Compound & System & Functional & Remark & Result \\
\hline
6-atom W nanocluster on a single-layer 1T-PtSe$_{2}$ nanosheet & minimum-energy configuration found, non-reacted with the surface & rev-vdW-DF2 & the same calculation in r2SCAN+rVV10 missed its lab check; a larger cell may hold a lower, longer shape; includes a reaction with the surface; rests on an intact structure that is metastable against reacting with the surface & energy per atom to break the cluster up completely into isolated adatoms on the surface -1.15 eV \\
bare Ir(111) slab & O atom (bonded to C and Si, and to Ir of the surface; one of 2 alike) of intact adsorbed Si(OEt)4, adsorbate coverage of 0.98 per nm² & r2SCAN ΔSCF on r2SCAN+rVV10 geometries & not checked against measurements & core-level O 1s binding-energy shift (relative to O bonded to C and Si in gaseous Si(OEt)4, after adding the adsorbate-free surface's work function) 0.25 eV; initial-state part of the O 1s shift (relative to O bonded to C and Si in gaseous Si(OEt)4, after adding the adsorbate-free surface's work function) 2.66 eV; final-state (screening) part of the O 1s shift (relative to O bonded to C and Si in gaseous Si(OEt)4, after adding the adsorbate-free surface's work function) -2.41 eV \\
aqueous [Zn(HPO$_{4}$)(H$_{2}$O)$_{5}$] complex & octahedral, singlet, ligand bound by 1 phosphoryl O, protonated at phosphoryl O; ligand, in any protonation state: phosphate & B3LYP-D4/C-PCM with 12 explicit outer waters & - & average bond distance between Zn and the phosphoryl O of the ligand 2.066 Å; average Zn–OH₂ bond length 2.165 Å; total number of HBs donated to the outer solvating waters 9; H-bond count with outer waters (solute as acceptor) 9 \\
amorphous ZrO2 between Pt(111) electrodes & Zr atom (bonded to 6 O at 1.99 to 2.43 Å and 1 Pt at 3.26 Å; 2.9 Å into the amorphous ZrO2 from the electrode's outer plane) in a stack & LAK ΔSCF on r2SCAN geometries & atoms' shifts narrowly missed their lab check; one small model of the interface; the oxide's binding energies are probably too high & offset of the solid's Fermi-referenced Zr 3d binding energy from the vacuum-referenced Zr 3d ionization energy of gaseous ZrF$_{4}$ -9.98 eV \\